CaCuNiGa2 (I-4m2); HSEsol; calculated band gap: 0.00 eV
rhombohedral F (#166), under 1.5 GPa pressure; r2SCAN+D3(BJ) (remark: doubtful); change in volume: -12.53 %
ScHfNi (P4/nmm); r2SCAN meta-GGA; resistivity times mean free path, ρλ (along c): 14.20 10⁻¹⁶ Ω m²
orthorhombic Ag₂HgSiS₂Te₂ (#42); r2SCAN meta-GGA; density: 5.815 g/cm³; mean distance to the nearest neighbour: 2.404 Å; lattice constant a: 8.584 Å; lattice constant b: 8.705 Å; lattice constant c: 11.68 Å; mean distance from the Si site to its 4 nearest neighbours: 2.330 Å
NiPt2Au9 (C2/m); HSE12 (remark: doubtful: the cells may be in different spin or electronic states, so their differences needn't come from the stated change); density of states within about 0.4 eV of the Fermi level: 0.295 states/eV per atom
BeZnSi2P4 (I-4); PET-MAD-S 1.6 (machine-learned potential); volume: 17.8 Å³/atom
tetragonal intermetallic AgCu₂Ti (#119); r2SCAN meta-GGA; calculated band gap: 0.00 eV
rhombohedral SrMgS₂O₈ (#148); HSE06 hybrid DFT; calculated band gap: 8.22 eV